Computed values

- (100) Ta$_{4}$AlSi surface (space group I422, no. 97), 9.3 Å thin film: HSE12s calculated band gap 0.00 eV
- (100) sodium tetraiodoaluminate surface (space group I$\bar{4}$, no. 82), 7.1 Å thin film: PBEsol calculated band gap 3.95 eV
- WRu5, (10-10) film, about 8 Å thick ({11-20} on the underlying hexagonal axes), with Ir for the outermost Ru: LDA calculated band gap 0.00 eV
- Zr4SnSe10 (space group C2/m), sheet, 1 layer: rVV10 calculated band gap 0.31 eV
- (10$\bar{1}$1) hexagonal close-packed tin surface, 10.2 Å thin film: r2SCAN calculated band gap 0.00 eV; vs experiment: bulk Sn (α (gray tin), Fd-3m): band gap 0.0 eV (zero-gap)
- FeCo$_{4}$Ge, (100) thin film, about 15 Å thick, orientation given in the ordered crystal's axes, with iridium in place of the outermost cobalt: r2SCAN calculated band gap 0.00 eV
- (010) Sr$_{4}$SbBr$_{5}$ surface (space group C2/m, no. 12), 9.2 Å thin film: HISS calculated band gap 1.78 eV
- (110) Ta$_{4}$NbW surface (space group P4/mmm, no. 123), 4.6 Å thin film: HSE06 calculated band gap 0.00 eV